ruthenium aluminide (Pm-3m), freestanding [110]-oriented nanowire, 1.83 nm in diameter,, wire stoichiometry Al42Ru42, 84 atoms in the 1D unit cell
functional: RPBE on rescaled r2SCAN geometries
remark: functionals differ widely on its moments
max. site magnetic moment: 1.10 Bohr magnetons
lowest site magnetic moment (largest moment taken as positive): -1.10 Bohr magnetons
net magnetic moment per 84-atom cell (sum of atomic moments): 0.00 Bohr magnetons

Ni2Si (Pnma), free-standing 0.47 nm diameter [100] nanowire, 8 atoms per repeat, as Ni5Si3
functional: RPBE on rescaled r2SCAN geometries
remark: functionals differ widely on its moments
max. site magnetic moment: 0.30 Bohr magnetons
lowest site magnetic moment (largest moment taken as positive): -0.01 Bohr magnetons
net magnetic moment per 8-atom cell (sum of atomic moments): 0.64 Bohr magnetons

ditungsten nitride (I4_1/amd), freestanding [110]-oriented nanowire, 0.78 nm in diameter,, wire stoichiometry W16N8, 24 atoms in the 1D unit cell
functional: DFT-r2SCAN
remark: partly reconstructed from the ideal cut; magnetic here, unlike the bulk, perhaps spuriously; functionals differ widely on its moments; its moments gain little, and may vanish with more k-points
max. site magnetic moment: 0.19 Bohr magnetons
lowest site magnetic moment (largest moment taken as positive): -0.03 Bohr magnetons
net magnetic moment per 24-atom cell (sum of atomic moments): 0.36 Bohr magnetons

molybdenum phosphide (P-6m2), free-standing (11-20) slab, 0.65 nm thick,, thickness: 4 atomic layers, adsorbate: H (ordered, top side only), coverage: 5.6 atoms/nm²
functional: DFT-r2SCAN
remark: magnetic here, unlike the bulk, perhaps spuriously; functionals differ widely on its moments
max. site magnetic moment: 0.43 Bohr magnetons
lowest site magnetic moment (largest moment taken as positive): -0.02 Bohr magnetons
net magnetic moment per 9-atom cell (sum of atomic moments): 0.44 Bohr magnetons

vanadium disilicide (P6_222), free-standing (10-11) slab, 0.74 nm thick,, 16 atomic planes, both surfaces truncated at the Si plane 0.60 Å above the next Si plane
functional: DFT-r2SCAN
remark: magnetic here, unlike the bulk, perhaps spuriously; functionals differ widely on its moments
max. site magnetic moment: 0.53 Bohr magnetons
lowest site magnetic moment (largest moment taken as positive): -0.02 Bohr magnetons
net magnetic moment per 20-atom cell (sum of atomic moments): 1.50 Bohr magnetons

Cu (Fm-3m), cleavage through a sheet of Ru on Cu sites in the (111) plane, 18.09 Ru per nm² or 1 per primitive cell of the plane, neutral cell, cut between atomic planes 2.06 Å apart
functional: DFT-r2SCAN
maximum local magnetic moment at a rigid opening of 0.45 Å: 0.48 Bohr magnetons
maximum local magnetic moment at a rigid opening of 0.65 Å: 0.51 Bohr magnetons
maximum local magnetic moment at a rigid opening of 0.9 Å: 0.55 Bohr magnetons
maximum local magnetic moment at a rigid opening of 1.4 Å: 0.61 Bohr magnetons
maximum local magnetic moment at a rigid opening of 2.2 Å: 0.63 Bohr magnetons
largest magnetic moment on any atom after complete rigid separation: 0.61 Bohr magnetons

HfSi2 (Cmcm), free-standing 0.82 nm diameter [001] nanowire, 12 atoms per repeat, as Hf4Si8
functional: RPBE on rescaled r2SCAN geometries
remark: functionals differ widely on its moments; another spin state competes
max. site magnetic moment: 0.31 Bohr magnetons
lowest site magnetic moment (largest moment taken as positive): -0.01 Bohr magnetons
net magnetic moment per 12-atom cell (sum of atomic moments): 0.32 Bohr magnetons

tungsten carbide (P-6m2), freestanding [0001]-oriented nanowire, 1.59 nm in diameter,, wire stoichiometry W27C27, 54 atoms in the 1D unit cell
functional: PBEsol on rescaled r2SCAN geometries
remark: functionals differ widely on its moments
max. site magnetic moment: 0.00 Bohr magnetons

cobalt monosilicide (P2_13), free-standing (111) slab, 0.76 nm thick,, 12-layer film with dissimilar terminations: Co on top, cut 0.71 Å above the Si layer below it, 3 O/nm² adsorbed as an ordered layer on the top surface
functional: PBEsol on rescaled r2SCAN geometries
remark: functionals differ widely on its moments; another spin state competes
max. site magnetic moment: 0.29 Bohr magnetons
lowest site magnetic moment (largest moment taken as positive): -0.12 Bohr magnetons
net magnetic moment per 25-atom cell (sum of atomic moments): 1.53 Bohr magnetons

Al3Zr (I4/mmm), free-standing 0.62 nm diameter [100] nanowire, D023 structure, 7 atoms per repeat, as Al5Zr2
functional: PBEsol on rescaled r2SCAN geometries
max. site magnetic moment: 0.48 Bohr magnetons
lowest site magnetic moment (largest moment taken as positive): -0.02 Bohr magnetons
net magnetic moment per 7-atom cell (sum of atomic moments): 0.50 Bohr magnetons

Co (P63/mmc), cleavage on the (01-12) plane, cut between atomic planes 0.97 Å apart
functional: DFT-PBEsol
maximum local magnetic moment at a rigid opening of 1.4 Å: 1.87 Bohr magnetons
maximum local magnetic moment at a rigid opening of 1.9 Å: 1.89 Bohr magnetons
maximum local magnetic moment at a rigid opening of 2.6 Å: 1.89 Bohr magnetons
maximum local magnetic moment at a rigid opening of 3.6 Å: 1.89 Bohr magnetons
largest magnetic moment on any atom after complete rigid separation: 1.88 Bohr magnetons

titanium disilicide (Fddd), free-standing (001) slab, 2.98 nm thick,, slab of 14 atomic planes plus an ordered array of 5.1 nitrogen adatoms per nm² on the upper face, indexed with a shortest and c longest
functional: RPBE on rescaled r2SCAN geometries
remark: functionals differ widely on its moments
max. site magnetic moment: 0.00 Bohr magnetons

Ru2Si (Pnma), free-standing 0.79 nm diameter [010] nanowire, 15 atoms per repeat, as Ru10Si5
functional: PBEsol on rescaled r2SCAN geometries
remark: functionals differ widely on its moments
max. site magnetic moment: 0.70 Bohr magnetons
lowest site magnetic moment (largest moment taken as positive): -0.02 Bohr magnetons
net magnetic moment per 15-atom cell (sum of atomic moments): 2.68 Bohr magnetons

CoSi2 (Fm-3m), free-standing 1.24 nm thick (100) film, 9 atomic layers, both faces Si-terminated, with 7.1 O atoms/nm² adsorbed in an ordered layer on the top face
functional: RPBE on rescaled r2SCAN geometries
max. site magnetic moment: 0.25 Bohr magnetons
lowest site magnetic moment (largest moment taken as positive): 0.00 Bohr magnetons
net magnetic moment per 15-atom cell (sum of atomic moments): 0.42 Bohr magnetons

tantalum phosphide (I4_1md), freestanding [100]-oriented nanowire, 2.05 nm in diameter,, wire stoichiometry Ta35P35, 70 atoms in the 1D unit cell
functional: DFT-r2SCAN
remark: partly reconstructed from the ideal cut; magnetic here, unlike the bulk, perhaps spuriously; another spin state competes
max. site magnetic moment: 0.44 Bohr magnetons
lowest site magnetic moment (largest moment taken as positive): -0.35 Bohr magnetons
net magnetic moment per 70-atom cell (sum of atomic moments): 0.74 Bohr magnetons